At the r2SCAN level, H3SI in R3m shows a calculated lowest direct bandgap of 4.18 eV.

According to HSE06, CsCaHF₂ in #123 has a calculated lowest direct bandgap of 5.75 eV.

At the HSE06 level, Cd₃Zn₂(PO₄)₂ in #14 shows a calculated lowest direct bandgap of 2.26 eV.

At the r2SCAN+rVV10 level, RbBrF₂ in #166 shows a calculated lowest direct bandgap of 3.64 eV.

At the HSE06 level, Ga₃AlS₄ in #11 shows a calculated lowest direct bandgap of 2.47 eV.

According to HSE06, CsBaF3 in Cmcm has a calculated lowest direct bandgap of 7.96 eV.

At the HSE06 level, Li₂CeI₂Cl₄ in #12 shows a calculated lowest direct bandgap of 2.04 eV.

According to HSE06, BaGeP₂ in #122 has a calculated lowest direct bandgap of 1.44 eV.

According to HSE06, Be₂ThTe₄ in #66 has a calculated lowest direct bandgap of 1.21 eV.

At the HSE06 level, SnBrF3 in P4/nmm shows a calculated lowest direct bandgap of 2.74 eV.

According to r2SCAN+rVV10, NbNiGa in #216 has a calculated lowest direct bandgap of 0.33 eV.

According to HSE06, NaBiZn₂Te₄ in #164 has a calculated lowest direct bandgap of 2.11 eV.

According to HSE06, CoSc₃O₆ in #146 has a calculated lowest direct bandgap of 4.42 eV.

At the HSE06 level, KNbO₃ (potassium niobium oxide) in #194 shows a calculated lowest direct bandgap of 2.88 eV.

According to HSE06, La₂O(IO₃)(IO₄) in #29 has a calculated lowest direct bandgap of 2.88 eV.

At the HSE06 level, Mg₂ZnAs₂ in #137 shows a calculated lowest direct bandgap of 0.99 eV and a mass density of 3.91 g/cm³.